First-principles data

1. Si(100)-2×1:H, with a single H on every dimer atom, inhibitor layer of butanal (bound by butanal + H* → C4H9O*), surface cell area 1.18 nm², 0.8 molecules nm⁻²: r2SCAN+rVV10 (remark: this layer may not form) average oxygen–silicon distance for the bonds that attach the adsorbate to the surface 1.65 Å, mean qB of the largest adsorbed fragment of each molecule -0.84 e, inhibitor-induced change in the dipole moment of the cell, relative to the uninhibited surface, positive if its positive end points away from the surface 0.09 e Å
2. gas-phase dissociative ionization e⁻ + GaMe2F → GaMe2⁺ + F + 2 e⁻: PBE0-D3(BJ)//ωB97X-D3(BJ) (remark: not checked against measurements) thermodynamic energy threshold E_thr at 0 K 11.57 eV